First-principles data

1. Fe₂O(SO₄)₂·7H₂O (No. 2): r2SCAN+U+rVV10 pressure coefficient of the band gap dE_g/dP -31.4 meV/GPa, calculated bandgap volume deformation potential α_V 0.72 eV, logarithmic derivative of the magnetic moment with respect to volume -0.01, hydrostatic bulk modulus 23.0 GPa
2. BaAg2S2 (I4/mmm): r2SCAN pressure coefficient of the band gap dE_g/dP 33.5 meV/GPa, calculated bandgap volume deformation potential α_V -2.01 eV, calculated volume deformation potential of the minimum direct band gap -2.46 eV, hydrostatic bulk modulus 59.8 GPa
3. I-AuBr: r2SCAN+rVV10 pressure coefficient of the band gap dE_g/dP -254 meV/GPa, calculated bandgap volume deformation potential α_V 5.22 eV, calculated volume deformation potential of the minimum direct band gap 5.22 eV, hydrostatic bulk modulus 20.5 GPa
4. YScSe₃ (No. 12): r2SCAN+rVV10 pressure coefficient of the band gap dE_g/dP -71.2 meV/GPa, calculated bandgap volume deformation potential α_V 3.61 eV, calculated volume deformation potential of the minimum direct band gap 1.18 eV, hydrostatic bulk modulus 50.7 GPa
5. Ba₂Ca(BO₃)₂ (No. 166): r2SCAN pressure coefficient of the band gap dE_g/dP 97.4 meV/GPa, calculated bandgap volume deformation potential α_V -7.60 eV, calculated volume deformation potential of the minimum direct band gap -7.60 eV, hydrostatic bulk modulus 78.0 GPa
6. MgHgS₂ (No. 8): r2SCAN pressure coefficient of the band gap dE_g/dP 44.2 meV/GPa, calculated bandgap volume deformation potential α_V -2.58 eV, calculated volume deformation potential of the minimum direct band gap -2.58 eV, hydrostatic bulk modulus 58.5 GPa
7. Cd₄Al₆MoO₁₆ (No. 217): r2SCAN pressure coefficient of the band gap dE_g/dP 38.0 meV/GPa, calculated bandgap volume deformation potential α_V -3.52 eV, calculated volume deformation potential of the minimum direct band gap -3.56 eV, hydrostatic bulk modulus 92.7 GPa
8. BiGaAlSe₄ (No. 126): r2SCAN+rVV10 pressure coefficient of the band gap dE_g/dP -48.9 meV/GPa, calculated bandgap volume deformation potential α_V 1.21 eV, calculated volume deformation potential of the minimum direct band gap 0.62 eV, hydrostatic bulk modulus 24.8 GPa
9. Sn₂SiS₄ (No. 11): r2SCAN+rVV10 pressure coefficient of the band gap dE_g/dP -107 meV/GPa, calculated bandgap volume deformation potential α_V 2.38 eV, hydrostatic bulk modulus 22.2 GPa
10. Ge2Nb2O7 (P21): r2SCAN pressure coefficient of the band gap dE_g/dP -65.7 meV/GPa, calculated bandgap volume deformation potential α_V 4.61 eV, calculated volume deformation potential of the minimum direct band gap 4.54 eV, hydrostatic bulk modulus 70.1 GPa
11. ZnGaAsS (No. 160): r2SCAN pressure coefficient of the band gap dE_g/dP 66.4 meV/GPa, calculated bandgap volume deformation potential α_V -4.90 eV, calculated volume deformation potential of the minimum direct band gap -4.90 eV, hydrostatic bulk modulus 73.8 GPa
12. KH₂PO₂ (No. 15): r2SCAN pressure coefficient of the band gap dE_g/dP 81.0 meV/GPa, calculated bandgap volume deformation potential α_V -1.34 eV, calculated volume deformation potential of the minimum direct band gap -1.34 eV, hydrostatic bulk modulus 16.5 GPa
13. Mn2CrSbO6 (P21/c): r2SCAN+U pressure coefficient of the band gap dE_g/dP 12.2 meV/GPa, calculated bandgap volume deformation potential α_V -2.36 eV, calculated volume deformation potential of the minimum direct band gap -1.98 eV, logarithmic derivative of the magnetic moment with respect to volume 0.13, hydrostatic bulk modulus 193 GPa
14. K₇SrY₂B₁₅O₃₀ (No. 155): r2SCAN pressure coefficient of the band gap dE_g/dP 64.7 meV/GPa, calculated bandgap volume deformation potential α_V -2.99 eV, calculated volume deformation potential of the minimum direct band gap -2.40 eV, hydrostatic bulk modulus 46.2 GPa
15. C₄H₄O₂ (No. 2): r2SCAN+rVV10 pressure coefficient of the band gap dE_g/dP -110 meV/GPa, calculated bandgap volume deformation potential α_V 1.30 eV, calculated volume deformation potential of the minimum direct band gap 0.76 eV, hydrostatic bulk modulus 11.8 GPa
16. MgAl2TeO6 (C2/c): r2SCAN pressure coefficient of the band gap dE_g/dP 26.2 meV/GPa, calculated bandgap volume deformation potential α_V -2.80 eV, calculated volume deformation potential of the minimum direct band gap -2.42 eV, hydrostatic bulk modulus 107 GPa
17. C4H12Cu2F4N2O4 (C2/c): r2SCAN+rVV10 pressure coefficient of the band gap dE_g/dP -47.3 meV/GPa, calculated bandgap volume deformation potential α_V 0.78 eV, calculated volume deformation potential of the minimum direct band gap 0.85 eV, logarithmic derivative of the magnetic moment with respect to volume -0.03, hydrostatic bulk modulus 16.4 GPa
18. SrCaO₂ (No. 166): r2SCAN pressure coefficient of the band gap dE_g/dP -5.0 meV/GPa, calculated bandgap volume deformation potential α_V 0.52 eV, calculated volume deformation potential of the minimum direct band gap 0.95 eV, hydrostatic bulk modulus 104 GPa
19. Ca₃Co₂Si₄O₁₄ (No. 8): r2SCAN+U pressure coefficient of the band gap dE_g/dP 17.7 meV/GPa, calculated bandgap volume deformation potential α_V -1.34 eV, calculated volume deformation potential of the minimum direct band gap -1.49 eV, logarithmic derivative of the magnetic moment with respect to volume 0.01, hydrostatic bulk modulus 75.5 GPa
20. Ti₃Sn₅S₁₂ (No. 6): r2SCAN+rVV10 pressure coefficient of the band gap dE_g/dP -83.1 meV/GPa, calculated bandgap volume deformation potential α_V 2.73 eV, calculated volume deformation potential of the minimum direct band gap 2.77 eV, hydrostatic bulk modulus 32.8 GPa
21. KCeS2 (R-3m): r2SCAN+rVV10 pressure coefficient of the band gap dE_g/dP -100 meV/GPa, calculated bandgap volume deformation potential α_V 4.25 eV, calculated volume deformation potential of the minimum direct band gap 4.18 eV, logarithmic derivative of the magnetic moment with respect to volume 0.08, hydrostatic bulk modulus 42.4 GPa
22. LuRuO4 (P21/c): r2SCAN pressure coefficient of the band gap dE_g/dP -2.5 meV/GPa, calculated bandgap volume deformation potential α_V 0.44 eV, calculated volume deformation potential of the minimum direct band gap 0.76 eV, logarithmic derivative of the magnetic moment with respect to volume 0.35, hydrostatic bulk modulus 172 GPa
23. NiTi2O2(PO4)2 (P21/c): r2SCAN+U pressure coefficient of the band gap dE_g/dP -21.4 meV/GPa, calculated bandgap volume deformation potential α_V 2.42 eV, calculated volume deformation potential of the minimum direct band gap 2.45 eV, logarithmic derivative of the magnetic moment with respect to volume -0.02, hydrostatic bulk modulus 113 GPa
24. Pb2VO2F5 (P-1): r2SCAN pressure coefficient of the band gap dE_g/dP -55.5 meV/GPa, calculated bandgap volume deformation potential α_V 3.00 eV, calculated volume deformation potential of the minimum direct band gap 2.87 eV, hydrostatic bulk modulus 54.1 GPa